First-principles data

BP (space group F-43m) doped with O to 2.7×10²¹ cm⁻³ (6.25% substitution of P), periodic impurity array (q = 0), undoped r2SCAN latt. params., site sym. 3m by r²SCAN (remark: not checked against measurements) -> average bond length around O 1.911 Å, d_min(O–NN) 1.659 Å, maximum nearest-neighbour distance of O 2.666 Å, distance of O from the ideal lattice position 0.44 Å, total magnetization per dopant atom 1 μB, avg. NN bond length of the replaced host atom (undoped) 1.964 Å